Calculated properties

Formula & Space group & Theory & Result \\
\hline
Ti6CSb2N & Fm-3m & DFT-PBE & volume 15.1 Å³ per atom \\
GdBiTe & I4/mmm & r²SCAN+rVV10 & density 9.11 g/cm³; energy above competing phases 22 meV/atom; cohesive energy 4.31 eV/atom; states at Fermi level 0.05 per eV per atom \\